First-principles data

- unsupported 10-cation-layer (111) slab cleaved from ferroelectric o-HfO2 (Pca21), c as polar axis, positive polar surface functionalized with OH⁻ and negative one with H⁺, areal density 1 per 45 Å² each: r²SCAN+rVV10 (remark: not checked against measurements) σ_surf along the 7.11 Å cell vector (tension-positive convention) 5.73 N/m, surface stress component perpendicular to the 7.11 Å axis (positive in tension) 3.12 N/m, magnitude of the shear component of the surface stress along the 7.11 Å axis 0.08 N/m